strontium nitride (C2/m) by PET-OMat-S (machine-learned potential) -> enthalpy of formation -0.51 eV atom⁻¹; vs measured: Sr3N2 (phase not stated): formation enthalpy = -93.4 kcal/mol (298 K)
Ag₂CdSiSe₂S₂ (Pc) by r²SCAN -> enthalpy of formation -0.52 eV atom⁻¹
AgGaSn₂ (P4/mmm) by HSE (remark: doubtful: it includes the strain energy of another functional's geometry) -> enthalpy of formation 0.11 eV atom⁻¹
lithium aluminum telluride (P-3m1) by RPA@r²SCAN -> enthalpy of formation -0.81 eV atom⁻¹
Ti₅Pt₃ (Cmmm) by BEEF-vdW -> enthalpy of formation -0.66 eV atom⁻¹
Na₂PtS₂ (Cmc2₁) by r²SCAN+SOC -> enthalpy of formation -1.03 eV atom⁻¹
Y₄PbGe₇ (Cm) by r²SCAN -> enthalpy of formation -0.58 eV atom⁻¹
Rb2RuClBr5 (I4mm) by r²SCAN -> enthalpy of formation -1.33 eV atom⁻¹